Crystal	Space group	Functional	Result
monoclinic Tl4Br3F2	No. 12	r2SCAN+rVV10	2p orbital population per F atom (occupied states) 5.6; occupied F 2p band centre relative to E_F -3.41 eV
monoclinic SrNiPdBi2	No. 11	r2SCAN	interband contribution to ε_2 at 0.5 eV 81; interband contribution to ε_2 at 0.75 eV 53; interband contribution to ε_2 at 1 eV 33; interband contribution to ε_2 at 1.25 eV 19; interband contribution to ε_2 at 1.5 eV 13; interband contribution to ε_2 at 2 eV 7.1
Sr2PN3	Cmcm	r2SCAN	V_zz at the Sr nucleus 6.68 ×10²¹ V/m²; η_Q(Sr) 0.72; magnitude of e²qQ/h at the Sr site 49.3 MHz; position of the highest-frequency peak in the strontium NQR spectrum 7.86 MHz; V_zz at the P nucleus -6.83 ×10²¹ V/m²; η_Q(P) 0.42
hexagonal Re3Pd	No. 194	r2SCAN	5d orbital population per Re atom (occupied states) 5.9; occupied Re 5d band centre relative to E_F -3.43 eV; 4d orbital population per Pd atom (occupied states) 9.0; occupied Pd 4d band centre relative to E_F -4.44 eV
orthorhombic Zr4BN	No. 74	r2SCAN	450 nm reflectance 39 %; 550 nm reflectance 47 %; 633 nm reflectance 56 %; 650 nm reflectance 56 %
LaNiScS3	P21/m	r2SCAN	3p orbital population per S atom (occupied states) 4.7; occupied S 3p band centre relative to E_F -4.59 eV
monoclinic LiV6O13	No. 12	r2SCAN+U	computed electronic band gap 0.0 eV
tetragonal HoCr2Si2	No. 139	r2SCAN	L* value 77; CIELAB a* 3; CIE 1976 b* coordinate 9; CIELAB chroma C* 10
orthorhombic Sc2MoC3	No. 55	r2SCAN	3d orbital population per Sc atom (occupied states) 1.8; occupied Sc 3d band centre relative to E_F -2.98 eV; 4d orbital population per Mo atom (occupied states) 5.0; occupied Mo 4d band centre relative to E_F -3.82 eV; 2p orbital population per C atom (occupied states) 3.3; occupied C 2p band centre relative to E_F -4.17 eV
LaYGa2	Amm2	r2SCAN	mean ε2 over 800–2500 nm (interband only, no Drude term) 26
monoclinic ZrS2	No. 12	r2SCAN	energy separation between the two highest valence bands 0.01 eV
Ca3Th2PuP6	C2/m	r2SCAN+rVV10	maximum spin moment within an atomic sphere 4.25 μ_B
monoclinic Na4CoPd3O8	No. 12	r2SCAN + SOC	orbital moment μ_L of Co with magnetisation parallel to [1 0 −3] 0.019 μ_B; Co orbital moment for magnetization along [0.61 0 1] 0.047 μ_B
monoclinic Gd5O4(TeO3)2I3	No. 12	HSE06	computed direct band gap 3.55 eV; computed energy gap including spin-orbit interaction 3.29 eV
rhombohedral CsTlB2I8	No. 148	r2SCAN+rVV10	mean Bader basin volume V_Bader of Cs 38.9 Å3; mean Bader basin volume V_Bader of Tl 34.3 Å3; mean Bader basin volume V_Bader of B 8.5 Å3; mean Bader basin volume V_Bader of I 47.3 Å3
triclinic TiF4	No. 2	r2SCAN+rVV10	energy separation between the two highest valence bands 0.01 eV